With r2SCAN, we obtain for GaCr3C2 (P6_3/mmc, hexagonal) a magnetic moment of 0.81 μB/atom.
Calculations on VTi2S2Se4 (P3m1, trigonal) with rev-vdW-DF2+SOC yield a magnetic moment of 0.07 μB/atom.
Calculations on Sn2InCo9 (P4/mmm, tetragonal) with PBEsol yield a magnetic moment of 0.86 μB/atom.
Calculations on Au4CoRu4 (I4/mmm, tetragonal) (-3.6% biaxial strain in the (100) plane) with r2SCAN yield a magnetic moment of 0.52 μB/atom.
With SCAN+rVV10, we obtain for AlNi2Pd2 (I4/mmm, tetragonal) a magnetic moment of 0.27 μB/atom.
With TASK, we obtain for ErNaTe2 (R-3m, rhombohedral) a magnetic moment of 0.73 μB/atom.
Calculations on OsPd8 (I4/mmm) with HSE06 yield a magnetic moment of 0.68 μB/atom.
Calculations on Ru2CoPt4Cu (P4/mmm) (-1% biaxial strain in the (001) plane) with r2SCAN yield a magnetic moment of 0.75 μB/atom.
Calculations on TiRuNi3Co3 (Amm2) with PBEsol+SOC yield a magnetic moment of 0.71 μB/atom.
With BEEF-vdW, we obtain for TaRuCoAl (Pmmm) a magnetic moment of 0.19 μB/atom.
Calculations on K2MnGeF6 (R-3) (-2% biaxial strain in the (0001) plane) with r2SCAN yield a magnetic moment of 0.50 μB/atom.
With r2SCAN, we obtain for Hf2Mn2CSi2 (I4/mmm, tetragonal) a magnetic moment of 0.38 μB/atom.
With r2SCAN, we obtain for CuPdNi2Mn2 (I4/mmm, tetragonal) (I4/mmm order with 56% unlike pairs) a magnetic moment of 1.58 μB/atom.
With HSE06+D3(BJ), we obtain for MoVS3Se (P3m1, trigonal) a magnetic moment of 0.16 μB/atom.
With HISS, we obtain for NiK2Cl5 (I4mm, tetragonal) a magnetic moment of 0.12 μB/atom.
With r2SCAN, we obtain for TaSn2MnO8 (Cmmm, orthorhombic) a magnetic moment of 0.33 μB/atom.
With r²SCAN+rVV10, we obtain for PtVTiS6 (Cm, monoclinic) (-3% biaxial strain in the (010) plane) a magnetic moment of 0.11 μB/atom.
With PBEsol+SOC, we obtain for AuPd2Fe (P4/mmm, tetragonal) (spins up-up-down) a magnetic moment of 0.29 μB/atom.
With PBEsol, we obtain for nickel (Ni) (Pm-3n, cubic) a magnetic moment of 0.59 μB/atom. In experiments on Ni (fcc, Fm-3m), the saturation moment per atom is 0.61 μB (0 K).
Calculations on molybdenum dioxide (MoO2) (Pa-3, cubic) with r2SCAN yield a magnetic moment of 0.67 μB/atom.
With r2SCAN, we obtain for Fe4KF13 (I-4, tetragonal) a magnetic moment of 0.00 μB/atom.
Calculations on H2VO3 (C2/c, monoclinic) (spins alternating (001) planes) with LDA yield a magnetic moment of 0.00 μB/atom.
With PBEsol, we obtain for LiCu2F4 (Fd-3m) (on the lattice of LiAg2F4) a magnetic moment of 0.14 μB/atom.
With SCAN+rVV10, we obtain for InAgCoMg (P-42m, tetragonal) (on the lattice of MgIrAgIn) a magnetic moment of 0.41 μB/atom.